Calculated properties

Q: What does LC-ωPBE-D3(BJ)/SMD//B3LYP-D4 give for the aqueous cleavage of the Si-O bond of Si(OH)2-O in the ring Si(OH)2O(SiH2O) (a cluster model of strained SiO2) by water (pure water, 3 explicit water molecules added, via the associative pathway) (remark: this method missed its lab check)?
A: The ΔG of the reactant complex vs. separated reactants (25 °C) is 9.0 kJ/mol, the G<sub>rel</sub> of the 1st TS (forming Si–O bond, 25 °C, zero at separated reactants) is 23.9 kJ/mol, the ΔG of the first intermediate (adduct) vs. separated reactants at 25 °C is 1.5 kJ/mol, the relative Gibbs energy of the adduct INT2 (25 °C, separated reactants as zero) is 18.2 kJ/mol, the G(TS3, Si-O breaking) − ΣG(isolated reactants) at 25 °C is 32.4 kJ/mol and the ΔG<sub>PC</sub> relative to isolated reactants (T = 25 °C) is -84.8 kJ/mol.